1. ordered Sn0.5Si0.5O2 (I-4, #82), +1% (110) biaxial strain, out-of-plane dimension fixed: GGA-PBEsol (remark: doubtful) directionally averaged hole effective mass (harmonic mean) 4.870 m₀
2. CaKO6TaZr (F-43m, #216): r2SCAN meta-GGA (remark: doubtful) directionally averaged hole effective mass (harmonic mean) 1.410 m₀
3. GeMgO2 (P21/m): PBE+D3(BJ) directionally averaged hole effective mass (harmonic mean) 1.052 m₀, Voigt–Reuss–Hill shear modulus 26.81 GPa, VRH Young's modulus 70.09 GPa, maximum zone-centre phonon frequency ω_max of the modelled cell 650.0 1/cm, Poisson's ratio (Voigt–Reuss–Hill average) 0.307, speed of sound (longitudinal, polycrystalline) 4.964 km/s
4. Al4Ga4P7Sb (Pm, #6): GGA-PBE directionally averaged hole effective mass (harmonic mean) 0.239 m₀
5. BrClH4MgO2 (Cm, #8), lattice parameters set to H4MnO2BrCl values: GGA-PBE (remark: doubtful) directionally averaged hole effective mass (harmonic mean) 1.554 m₀
6. OsTeTi (F-43m, #216): GGA-PBE (remark: doubtful) directionally averaged hole effective mass (harmonic mean) 0.355 m₀
7. GeSc2Se2Te2 (I-4m2), +2.25% uniaxial strain along [100]: SCAN directionally averaged hole effective mass (harmonic mean) 0.408 m₀
8. monoclinic Li2MnO3, (001) plane strained biaxially by -1.5%: vdW-DF (remark: doubtful) directionally averaged hole effective mass (harmonic mean) 3.734 m₀
9. ordered MoSe1.75Te0.25 (Pm, #6): PBE+D3(BJ) directionally averaged hole effective mass (harmonic mean) 1.026 m₀, Voigt–Reuss–Hill shear modulus 41.05 GPa, VRH Young's modulus 98.51 GPa, Poisson's ratio (Voigt–Reuss–Hill average) 0.200
10. rock-salt IRb (Fm-3m, #225), 4.5 GPa: r2SCAN meta-GGA directionally averaged hole effective mass (harmonic mean) 0.850 m₀
11. Sn3S2Se4 (R3): DFT-LDA directionally averaged hole effective mass (harmonic mean) 0.599 m₀
12. Sc3In2AlN6 (C2/m): GLLB-SC (remark: doubtful) directionally averaged hole effective mass (harmonic mean) 0.544 m₀
13. orthorhombic LaScO3 (Pnma): GGA-PBE directionally averaged hole effective mass (harmonic mean) 1.049 m₀
14. CdSSeZn (P3m1, #156): DFT-LDA directionally averaged hole effective mass (harmonic mean) 0.251 m₀
15. CdO6Sn2Zn (R3, #146): DFT-LDA directionally averaged hole effective mass (harmonic mean) 2.722 m₀
16. ordered WS0.5Se1.5, freestanding sheet, +3% in-plane uniaxial strain perpendicular to the shortest lattice vector: SCAN directionally averaged hole effective mass (harmonic mean) 0.377 m₀, total energy per atom referenced to zero strain 10.42 meV per atom, 2D uniaxial stress σ (positive in tension) 3.614 N/m
17. Ga2BAs3 (Imm2): GGA-PBE directionally averaged hole effective mass (harmonic mean) 0.102 m₀
18. Ge2Sc2Te5 (P-3m1, #164): DFT-LDA directionally averaged hole effective mass (harmonic mean) 0.808 m₀
19. In2LuO6Y (I-42m, #121): GGA-PBE directionally averaged hole effective mass (harmonic mean) 0.794 m₀
20. ordered Ti0.5Zr0.5O2 (R-3m, #166), 3 GPa: GGA-PBE directionally averaged hole effective mass (harmonic mean) 0.648 m₀
21. AsB6P3Sb2 (Pm, #6): GGA-PBEsol directionally averaged hole effective mass (harmonic mean) 0.261 m₀
22. ordered ZrS1.5Se0.5 (P3m1, #156): optB88-vdW directionally averaged hole effective mass (harmonic mean) 0.310 m₀
23. O4SiTi (Pmn2_1, #31): GGA-PBEsol directionally averaged hole effective mass (harmonic mean) 1.681 m₀
24. CCaO3 (Pnma, #62), (001) plane strained biaxially by +0.8%: SCAN (remark: doubtful) directionally averaged hole effective mass (harmonic mean) 2.793 m₀
25. w-AlN, uniaxial strain ε = -1.6% along [11-20]: r2SCAN+D3(BJ) directionally averaged hole effective mass (harmonic mean) 0.689 m₀
26. BaLi2Se2 (I4/mmm, #139): WC directionally averaged hole effective mass (harmonic mean) 0.532 m₀, Voigt–Reuss–Hill shear modulus 25.58 GPa, VRH Young's modulus 63.82 GPa, stiffness matrix element C11 91.56 GPa, stiffness matrix element C12 11.71 GPa
27. orthorhombic P2Si (Pbam, #55): PBE+D3(BJ) directionally averaged hole effective mass (harmonic mean) 0.399 m₀
28. NaBiTe2 (R3m): GGA-PBEsol directionally averaged hole effective mass (harmonic mean) 0.291 m₀
29. ice VIII (H2O), +3.6% [110]/[001] shear strain: PBE+D3(BJ) directionally averaged hole effective mass (harmonic mean) 3.506 m₀, total energy per atom referenced to zero strain 0.368 meV per atom, shear component of the stress tensor 0.516 GPa
30. LiNaNbO6Ta (R3, #146): GGA-PBE directionally averaged hole effective mass (harmonic mean) 2.761 m₀
31. BInO3 (Pmmn, #59): GGA-PBE (remark: doubtful) directionally averaged hole effective mass (harmonic mean) 4.471 m₀
32. GaInO4Zn (R3m, #160), +1.5% (0001) biaxial strain, out-of-plane dimension fixed: r2SCAN meta-GGA directionally averaged hole effective mass (harmonic mean) 1.147 m₀